{"formula": "one H2O molecule on free-standing monolayer h-BN with a triangular nine-atom hole (six B and three N) whose 9 rim atoms each carry one H", "case": "in its well within the opening", "xc": "HSE06-D3(BJ) on r2SCAN+rVV10 geometries", "theoretical gap between the filled and empty levels at Γ (in a periodic sheet of 96 atoms) [eV]": 5.23}